Calculated properties

formula  space group  method  reflectivity for light of wavelength 450 nm [%]  reflectivity for light of wavelength 550 nm [%]  reflectivity for light of wavelength 633 nm [%]  reflectivity for light of wavelength 650 nm [%]
Mg2Pd5ZnB2  P4/mbm  DFT-r2SCAN  50  51  64  67